Calculated properties

| compound | symmetry | system | method | W_ad on sapphire(0001) (relaxed and evaluated with an ML potential, no DFT relaxation) [J/m²] | ML force field wetting ratio W_a/W_c on (0001) sapphire (MLFF-relaxed, not DFT-relaxed) | interfacial energy with sapphire(0001) (MLIP, on the MLIP-relaxed structure, no DFT relaxation) [J/m²] |
|---|---|---|---|---|---|---|
| Sr3PdBi2 | Pnma | partner: sapphire(0001) | a learned potential, on a structure that it relaxed and DFT didn't | 1.11 | 0.71 | 1.64 |